Q: What does HSE06@PBE give for the (0001) surface of SiSn [R-3m] (20.6 Å film, hydrogen-capped)?
A: The calculated band-gap energy is 1.13 eV.